Computed values

Aluminum at the nitrogen position in MoN (Pnma) (Δμ$_{i}$ ≤ 0 and vacancy E$_{f}$ ≥ 0 as the only bounds on the rich limits, no limits from other compounds) was studied in r2SCAN meta-GGA (remark: not checked against measurements; the perfect host can distort, which makes this less sure), where its Al impurity formation energy in the Mo-rich limit, referenced to bulk Al equals 5.43 eV and its Al impurity formation energy in the N-rich limit, referenced to bulk Al equals 6.45 eV.